- gaseous CHBrI, name: bromoiodomethyl radical: ωB97X-D3(BJ) C–H distance 1.080 angstrom, C–Br distance 1.843 angstrom, C–I distance 2.030 angstrom, angle subtended at C by Br and H 117 °, angle subtended at C by Br and I 121 °, angle subtended at C by H and I 119 °
- gaseous CH2I2, name: diiodomethane: ωB97X-D3(BJ) central atom–ligand distance d(C–H) 1.083 angstrom, central atom–ligand distance d(C–I) 2.109 angstrom, ∠H–C–H 111 °, angle subtended at C by H and I 108 °, ∠I–C–I 113 °